Crystal; Space group; System; Theory; Result
monoclinic RaIn4Te7; Pc, #7; temperature: 300; DFT-r2SCAN; c-axis lattice thermal conductivity at 300 K from the Boltzmann transport equation with r2SCAN 0.21 W/mK
trigonal Ge3Te2; P-3m1, #164; -; r2SCAN+rVV10; K_0 49 GPa
rhombohedral GaAl4As5; R3m, #160; -; DFT-r2SCAN; "elastic shear modulus 45 GPa; tensile modulus 113 GPa"
orthorhombic BaSrHgSn; Amm2, #38; -; DFT-r2SCAN; K_0 28 GPa